Computed values

Calculations on a two-dimensional (2D) nanosheet of platinum oxide (PtO2) with r2SCAN yield a calculated band gap of 2.01 eV.
With revPBE, we obtain for tin germanide (SnGe3) (P-4m2, tetragonal) a calculated band gap of 0.00 eV.